Calculations on hexagonal La(0001) on CrB4(001) with r2SCAN+rVV10 yield a work of separation of 3.43 J/m², a shortest distance across of 2.53 Å and a contact potential of -1.42 eV. Calculations on monoclinic MoO2(100) on K2PtS2(013) with r2SCAN+rVV10 (remark: this method failed a lab check: work of separation) yield a work of separation of 1.06 J/m².